First-principles data

formula, symmetry, system, method, result
NbSn3S8, P-3m1, -, r2SCAN+D3(BJ), a-axis lattice constant 7.308 angstrom; lattice parameter c 5.857 angstrom; mass density 4.325 g/cm³; avg. NN distance r_NN 2.522 angstrom; shortest S–neighbor distance in the first coordination shell 2.490 angstrom; first-shell S bond distance (max.) 2.582 angstrom
ordered Sn0.5Ge0.5, P6_3mc, under uniaxial strain of -0.5% in the [0001] direction, r2SCAN, a-axis lattice constant 4.321 angstrom; lattice parameter c 7.083 angstrom; mass density 5.550 g/cm³; avg. NN distance r_NN 2.647 angstrom; shortest Ge–neighbor distance in the first coordination shell 2.647 angstrom; first-shell Ge bond distance (max.) 2.655 angstrom